At the PBEsol level, ordered W0.25Mo0.75N [P63mc, hexagonal] (at a pressure of 5 GPa) shows a cell volume per atom of 9.7 Å³/atom.